Computed values

With PBEsol, we obtain for InBN<sub>2</sub> (110) (I-42d) (slab thickness = 6.3 Å) an ionization potential (IP) of 4.94 eV.

Calculations on TaNi<sub>3</sub> (10-10) (P6<sub>3</sub>/mmc) (slab thickness = 8.8 Å) with TASK yield a work function Φ of 4.29 eV.